Calculated properties

Compound & Case & Method & Remark & Result \\
\hline
atomic Cl adsorbed on Al-terminated θ-CuAl2(001) precovered with 5.5 Cl per nm² & slab cell with a surface area of 1.46 nm² & rev-vdW-DF2 & - & shortest bond from adsorbate Cl to surface Al 2.34 Å \\
AlCl3 adsorbed at the a-Al2O3 surface with an F density of 7.2 per nm² & molecularly adsorbed at 0.90 per nm² & r²SCAN+rVV10 & one small patch, and a learned potential made the glass; the surface is metastable, as it has a lower form; a bond of the surface opens & shortest bond from adsorbate Cl to surface Al 2.36 Å; shortest bond from adsorbate Al to surface F 1.79 Å; largest change in Al-Cl bond length on adsorption 0.172 Å \\